First-principles data

1. rubidium manganese bromide (RbMnBr₃) [#185]: r2SCAN+U+rVV10 vibrational free energy (50 K) 16 meV/atom, vibrational free energy (100 K) 7 meV/atom, vibrational free energy (200 K) -26 meV/atom, vibrational free energy (298 K) -70 meV/atom, vibrational free energy (600 K) -251 meV/atom, vibrational free energy (1000 K) -551 meV/atom
2. Y₄N₂S₃ [#12]: r²SCAN vibrational free energy (50 K) 48 meV/atom, vibrational free energy (100 K) 46 meV/atom, vibrational free energy (200 K) 33 meV/atom, vibrational free energy (298 K) 11 meV/atom, vibrational free energy (600 K) -96 meV/atom, vibrational free energy (1000 K) -296 meV/atom
3. TlZrF₅ [#14]: r²SCAN vibrational free energy (50 K) 45 meV/atom, vibrational free energy (100 K) 40 meV/atom, vibrational free energy (200 K) 23 meV/atom, vibrational free energy (298 K) -4 meV/atom, vibrational free energy (600 K) -127 meV/atom, vibrational free energy (1000 K) -347 meV/atom
4. Cs₂NaAu₃(CN)₆ [#194]: r²SCAN vibrational free energy (50 K) 79 meV/atom, vibrational free energy (100 K) 73 meV/atom, vibrational free energy (200 K) 52 meV/atom, vibrational free energy (298 K) 23 meV/atom, vibrational free energy (600 K) -104 meV/atom, vibrational free energy (1000 K) -324 meV/atom
5. CaNi₂TeO₆ [#146]: r2SCAN+U vibrational free energy (50 K) 68 meV/atom, vibrational free energy (100 K) 67 meV/atom, vibrational free energy (200 K) 59 meV/atom, vibrational free energy (298 K) 45 meV/atom, vibrational free energy (600 K) -37 meV/atom, vibrational free energy (1000 K) -200 meV/atom
6. CuMnIn2Te4 [I-42m]: r2SCAN+rVV10 vibrational free energy (50 K) 18 meV/atom, vibrational free energy (100 K) 9 meV/atom, vibrational free energy (200 K) -22 meV/atom, vibrational free energy (298 K) -66 meV/atom, vibrational free energy (600 K) -242 meV/atom, vibrational free energy (1000 K) -536 meV/atom
7. CuIn₅S₈ [#5]: r²SCAN vibrational free energy (50 K) 35 meV/atom, vibrational free energy (100 K) 30 meV/atom, vibrational free energy (200 K) 10 meV/atom, vibrational free energy (298 K) -19 meV/atom, vibrational free energy (600 K) -153 meV/atom, vibrational free energy (1000 K) -389 meV/atom
8. Sc2AsTe [P63/mmc]: r²SCAN vibrational free energy (50 K) 31 meV/atom, vibrational free energy (100 K) 28 meV/atom, vibrational free energy (200 K) 10 meV/atom, vibrational free energy (298 K) -19 meV/atom, vibrational free energy (600 K) -150 meV/atom, vibrational free energy (1000 K) -383 meV/atom